{"formula": "gaseous PbH3", "case": "name: lead trihydride", "xc": "binary-encounter-Bethe (BEB) theory on Hartree-Fock orbitals with an ωB97M-V threshold", "remark": "this method missed its lab check; too low, as an outer core shell is left out", "peak total electron-impact ionisation cross-section [Å²]": 5.94}
{"formula": "tetragonal rutile SnO2", "case": "Au(Sn) center, energetically preferred configuration in each charge state", "xc": "HSE06", "remark": "the spin is unsure; the supercell may bias an open shell's anisotropy; not checked against measurements", "ΔEf (q = -1, EF = E_VBM) at a hydrostatic volume change ΔV/V0 = -1.5% [meV]": 104, "ΔEf (q = -1, EF = E_VBM) at a hydrostatic volume change ΔV/V0 = +1.5% [meV]": -102, "change in defect formation energy at -2% biaxial strain in the (001) plane for charge state -1, with the Fermi level at the VBM [meV]": 147, "change in defect formation energy at +2% biaxial strain in the (001) plane for charge state -1, with the Fermi level at the VBM [meV]": -129, "formation energy relative to the unstrained crystal at -1% strain under [100] uniaxial stress, charge -1, Fermi energy at the valence band edge [meV]": 15, "formation energy relative to the unstrained crystal at +1% strain under [100] uniaxial stress, charge -1, Fermi energy at the valence band edge [meV]": -14}
{"formula": "diamond (C)", "case": "Ag(C) center, charge -2, spin 1/2, about Cs symmetry, nucleus: C with 4 C at 1.54 to 1.57 Å, 4.64 Å from the atom with the most spin", "xc": "HSE06", "A(¹³C) principal value (smallest in magnitude) [MHz]": 11.1, "middle principal component of the carbon-13 HFC tensor (ordered by magnitude) [MHz]": 11.2, "¹³C hyperfine tensor eigenvalue with the largest absolute value [MHz]": 13.7, "core-polarization contribution to the ¹³C isotropic hyperfine coupling constant [MHz]": -0.54}
{"formula": "RhSi", "sg": "Pnma", "case": "S trapped at a vacancy of Rh, 4 Si and 1 Rh around S, counting Rh vacancy formation relative to pure Rh, S supplied by H2S with loss of H2", "xc": "r2SCAN+rVV10 on rescaled r2SCAN geometries", "remark": "not checked against measurements", "solution energy without ZPE correction [eV]": 3.29, "E_sol incl. r2SCAN ZPE [eV]": 3.21}
{"formula": "ordered Hf0.5Zr0.5O2", "sg": "Pc", "case": "C(O)–Y(Hf) center, polar orthorhombic phase, Hf and Zr in alternate (001) planes, charge 0, spin 1/2, on the O site with 2 Hf and 2 Zr at a mean 2.19 Å, about C1 symmetry, nucleus: Hf with 6 O at 2.07 to 2.24 Å and 1 C at 2.41 Å, 2.41 Å from the atom with the most spin", "xc": "PBEsol on HSE06 geometries", "remark": "this charge is never the stable one", "spin density integrated over the atom's Voronoi cell [electrons]": 0.053}
{"formula": "α-cristobalite SiO2(101) with 4.9 single silanols per nm²", "case": "band of the O-H stretch of weakly hydrogen-bonded OH bonded to Si (one mode per cell) at the reacting site after the step O-HfI3* + H → O-HfI2* + HI (earlier: HfI4 binds at O-H and loses I as HI), 1.6 nm² cell", "xc": "r2SCAN+rVV10", "remark": "such values missed their lab check in r2SCAN+rVV10; the product may have lower forms; rough for a hydrogen-bonded group", "anharmonic frequency (Morse estimate) [cm⁻¹]": 3321}
{"formula": "CuAl2", "sg": "I4/mcm", "case": "free-standing 0.8 nm thick (100) film, 8 atomic layers, both faces Al-terminated and cut 1.09 Å above the next Al layer, with 3.5 O atoms/nm² adsorbed in an ordered layer on the top face, 300 K, current along [001], by projection on atomic spheres", "xc": "r2SCAN", "remark": "partly reconstructed from the ideal cut", "fraction of the ballistic conductance carried by layer 6 from the top (Cu) [%]": 22.4, "fraction of the ballistic conductance carried by layer 7 from the top (Al) [%]": 10.1, "fraction of the ballistic conductance carried by layer 8 from the top (Al) [%]": 7.3}
{"formula": "Si(100)-(2×1), with one NH2 and one H on each dimer, and every NH2 on the same side of the row", "case": "band of the twist of CH2 bonded to C and N (mixed with the wag of CH2 bonded to C and N; 3 modes per cell) at the reacting site after the step N-H* + Hf(NEtMe)4 → N-Hf(NEtMe)3* + HNEtMe, 1.2 nm² cell", "xc": "r2SCAN+rVV10", "remark": "the product may have lower forms", "intensity-weighted ⟨ν̃_harm⟩ [cm⁻¹]": 1325}
{"formula": "Cr monomer on Mg(0001)", "xc": "r2SCAN+rVV10", "shortest interatomic distance to Mg at the equilibrium adsorption site (lowest in energy) [angstrom]": 2.81, "zad − z_top(clean) at the lowest-energy site [angstrom]": 2.00, "abs(ms) of the adatom from Hirshfeld partitioning, lowest-energy adsorption site [μB]": 4.88}
{"formula": "O vacancy near the interface of orthorhombic HfO2(100) on amorphous Al2O3", "case": "a-Al2O3 side, 1.0 Å from interface 2, local coordination 2 Al + 1 Hf", "xc": "HISS", "remark": "one site in one model; a lower structure may be missing; the same calculation in HSE06 missed its lab check", "defect charge transition energy (+2/+1) above the valence band edge of orthorhombic HfO2 [eV]": 4.08}
{"formula": "Mg_2 cluster on Ru(0001) fully covered with H occupying the fcc hollow sites", "case": "minimum-energy configuration found, non-reacted with the surface", "xc": "r2SCAN+rVV10", "remark": "this method missed its lab check", "per-atom dissociation energy of the supported cluster into isolated adatoms [eV]": 0.09, "energy cost of splitting off one atom as an isolated adatom [eV]": 0.18, "formation energy per atom relative to the bulk metal [eV]": 0.09, "binding energy per atom relative to free atoms (positive = bound) [eV]": 1.72}
{"formula": "Ge(110) surface with Cl termination", "case": "reaction GeCl2(g) + Cl* → GeCl3* (insertion in a surface bond) at a surface Ge atom, periodic surface cell, 1.36 nm²", "xc": "RPBE//r2SCAN+rVV10", "remark": "not checked against measurements; includes the strain of a crowded layer", "forward reaction barrier from the adsorbed state [eV]": 1.70, "ETS − E(separated reactants) [eV]": 1.84, "reverse activation energy [eV]": -0.13, "maximum uphill energy along the reaction pathway, from any state to any later one [eV]": 1.98}